Computed values

crystal; symmetry; theory; atomic volume [Å³ per atom]
V₆Nb; No. 148; HSE; 14